DFT results

With hybrid DFT (HSE06), we obtain for a neutral gallium vacancy in Ba₂RhPdGa intermetallic [P4/nmm, #129] (vs. pure elements, 30 atoms/cell) (remark: doubtful: it includes the strain energy of another functional's geometry) a defect formation enthalpy ΔHf of 2.51 eV.
With PET-OMat-S (machine-learned potential), we obtain for a neutral silicon vacancy (next to 8 Mo and 2 Si) in TaVMo₈Si₆ (tantalum vanadium molybdenum silicide) [C2, #5] (vs. pure elements, 32 atoms/cell) a defect formation enthalpy ΔHf of 2.33 eV.
Calculations on a neutral zinc vacancy in Ni₉ZnSi₂ (nickel zinc silicide) [P4/mmm, #123] (vs. pure elements, 48 atoms/cell) with DFT (PBEsol) yield a defect formation enthalpy ΔHf of 2.59 eV.
With mBEEF, we obtain for a neutral In vacancy in BaAg2InSe4 [I-42m] (32-atom cell, from the pure elements) (remark: doubtful: it includes the strain energy of another functional's geometry) a defect formation enthalpy ΔHf of 3.82 eV.
Calculations on a neutral rhodium-on-gallium antisite in RuRhGa₂ intermetallic [P4/mmm, #123] (vs. pure elements, 32 atoms/cell) with DFT (r2SCAN) yield a defect formation enthalpy ΔHf of 1.85 eV.
With r2SCAN+SOC, we obtain for a neutral molybdenum vacancy in V₆MoAl intermetallic [Pm3̄, #200] (vs. pure elements, 32 atoms/cell) a defect formation enthalpy ΔHf of 3.04 eV.
Calculations on a neutral silicon vacancy (site 2 of 3) in La₂MnIr₃Si₄ (lanthanum manganese iridium silicide) [P4̄m2, #115] (vs. pure elements, 30 atoms/cell) with hybrid DFT (HSE06) (remark: doubtful: it includes the strain energy of another functional's geometry) yield a defect formation enthalpy ΔHf of 2.67 eV.
Calculations on a neutral indium vacancy (next to 3 As and 1 Sb) in In₄As₃Sb [Pmm2, #25] (vs. pure elements, 32 atoms/cell) with hybrid DFT (HSE06) (remark: doubtful: it includes the strain energy of another functional's geometry) yield a defect formation enthalpy ΔHf of 3.96 eV.
With DFT (PBEsol), we obtain for a neutral Ag-on-Ca antisite in CaAgF3 [R3c] (30-atom cell, from the pure elements) a defect formation enthalpy ΔHf of 8.57 eV.
Calculations on a neutral Pt vacancy (site 1 of 2) in Ca8Pt5Au [I-4] (28-atom cell, from the pure elements) with optPBE-vdW (remark: doubtful: it includes the strain energy of another functional's geometry) yield a defect formation enthalpy ΔHf of 1.77 eV.
With PET-MAD-S 1.6 (machine-learned potential), we obtain for a neutral copper-on-gold antisite (10-fold site) in Au₂Cu₂Sn intermetallic [I4mm, #107] (vs. pure elements, 25 atoms/cell) a defect formation enthalpy ΔHf of 0.31 eV.
Calculations on a neutral gallium vacancy in ScPtGa intermetallic [P6̄m2, #187] (vs. pure elements, 36 atoms/cell) with DFT (PBEsol) (remark: doubtful) yield a defect formation enthalpy ΔHf of 2.33 eV.
With r2SCAN+rVV10, we obtain for a neutral copper vacancy (site 3 of 3) in Ni₄Cu₃Al intermetallic [Pmm2, #25] (vs. pure elements, 32 atoms/cell) a defect formation enthalpy ΔHf of 1.53 eV.
Calculations on a neutral Ni vacancy (site 1 of 2) in RuPtNi2Al4 [P4/mmm] (32-atom cell, from the pure elements) with PET-OMat-S (machine-learned potential) yield a defect formation enthalpy ΔHf of 0.76 eV.
Calculations on a neutral cobalt-on-manganese antisite in MnCoP₆ (manganese cobalt phosphide) [C2/m, #12] (vs. pure elements, 32 atoms/cell) with MACE-MPA-0 (machine-learned potential) yield a defect formation enthalpy ΔHf of -0.63 eV.
With DFT (PBEsol), we obtain for a neutral Ga vacancy (site 1 of 3) in Ga5N2As3 [C2] (30-atom cell, from the pure elements) a defect formation enthalpy ΔHf of 3.13 eV.
Calculations on a neutral In vacancy (site 1 of 2) in ScInGaN3 [C2] (36-atom cell, from the pure elements) with r2SCAN+D3(BJ)-ATM yield a defect formation enthalpy ΔHf of 5.19 eV.
With DFT (r2SCAN), we obtain for a neutral magnesium vacancy in MgPb₂Se₃ (magnesium lead selenide) [P3̄m1, #164] (vs. pure elements, 48 atoms/cell) a defect formation enthalpy ΔHf of 3.65 eV.
With PET-OMat-S (machine-learned potential), we obtain for a neutral rubidium vacancy in Rb₂AgCl₇ (rubidium silver chloride) [C2/m, #12] (vs. pure elements, 40 atoms/cell) a defect formation enthalpy ΔHf of 4.83 eV.
Calculations on a neutral silicon vacancy (site 5 of 5) in GeSi₇ [Pmma, #51] (supercell of 32 atoms, under silicon-rich conditions) with DFT (LDA) (remark: doubtful: it includes the strain energy of another functional's geometry) yield a defect formation enthalpy ΔHf of 3.39 eV.
With vdW-DF-C09, we obtain for a neutral oxygen vacancy in Ba₆Bi₃O₂ (barium bismuth oxide) [I4/mmm, #139] (vs. pure elements, 33 atoms/cell) (remark: doubtful: it includes the strain energy of another functional's geometry) a defect formation enthalpy ΔHf of 4.44 eV.
With LAK, we obtain for a neutral Fe-on-Mg antisite in MgRuFeP2 [I-4m2] (25-atom cell, from the pure elements) (remark: doubtful: it includes the strain energy of another functional's geometry) a defect formation enthalpy ΔHf of 1.05 eV.
Calculations on a neutral gallium-on-arsenic antisite (next to 2 Al and 2 Ga) in GaAl₅P₄As₂ [Cm, #8] (vs. pure elements, 36 atoms/cell) with DFT (LDA) (remark: doubtful: it includes the strain energy of another functional's geometry) yield a defect formation enthalpy ΔHf of 2.63 eV.
Calculations on a neutral bromine vacancy (site 1 of 2) in Na₂AgSbBr₆ [R3, #146] (vs. pure elements, 40 atoms/cell) with SevenNet-l3i5 (machine-learned potential) yield a defect formation enthalpy ΔHf of 1.53 eV.